When ordered Hf₀.₅Zr₀.₅Se₅ (space group #38) is calculated with HSE06+D3(BJ), the mixing energy relative to ZrSe₅ and HfSe₅ in the Cmcm structure is -0.001 meV/atom.